DFT results

According to PET-OMat-S (machine-learned potential), TiCo5S6 (P-31m) has an enthalpy of formation of -0.5 eV per atom.
At the SCAN level, LaTiNiAs2 (I-4m2) (on the lattice of SrTiNiAs2) shows a DOS within ~0.2 eV of E_F of 0.965 states/eV per atom.
According to HISS, ordered Mg0.5Cd0.5Sc4Zr (#139) (under biaxial strain of +0.8% in the (110) plane) has a volume of 24 Å³/atom.
According to DFT (PBEsol), KCu3SSe (#156) has a volume of 24 Å³/atom.
At the BEEF-vdW level, La2NiSn3 (Pmm2) (on the lattice of La2NiGe3) shows a DOS within ~0.2 eV of E_F of 0.479 states/eV per atom.
At the r2SCAN meta-GGA level, MgMnSn (#129) shows a density ρ of 5.215 g/cm³, a mean nearest-neighbour (NN) spacing of 2.816 Å, a length of lattice vector a of 4.298 Å, a c-axis lattice parameter of 6.826 Å and an average nearest-neighbor distance at the 9-coordinate Mg site of 3.044 Å.
According to HISS, Al5P2AsBi2 (I-4m2) has an elastic Debye temperature θ_D of 337.0 K.
At the HSE06 hybrid DFT level, AlTe (Fm-3m) (+1.5% uniaxial strain along [001], other dimensions held) shows a DOS within ~0.2 eV of E_F of 0.419 states/eV per atom, a ⟨v_F⟩ of 10.02 10⁵ m/s, a strain energy E_s of 1.888 meV atom⁻¹ and a tension-positive uniaxial stress of 1.217 GPa.
According to HSE06+D3, Ir4SO3Cl4 (#156) has a density ρ of 8.378 g/cm³, a mean nearest-neighbour (NN) spacing of 2.191 Å, a length of lattice vector a of 6.662 Å, a c-axis lattice parameter of 5.109 Å, a mean nearest-neighbour (NN) distance of sulfur for a coordination number of 3 of 2.317 Å and a mean nearest-neighbour (NN) distance of oxygen for a coordination number of 3 of 2.100 Å.
According to rVV10, ZrV2S4Se2 (#164) (under biaxial strain of -0.75% in the (0001) plane) has a length of lattice vector a of 3.481 Å, a c-axis lattice parameter of 17.67 Å, a density ρ of 4.293 g/cm³, a mean nearest-neighbour (NN) spacing of 2.482 Å, a shortest V–X distance (X in the first shell) of 2.390 Å and a largest V–ligand distance in the first coordination shell of 2.569 Å.
According to PBEsol+SOC, Na3ClBr2 (#164) has a CBM effective mass of 0.33 m0.
According to r²SCAN-L, Co5Ni (#123) has a DOS within ~0.2 eV of E_F of 1.066 states/eV per atom, a spin polarization near the Fermi level of -74.26 % and a maximum site-projected spin moment of 1.762 μ_B.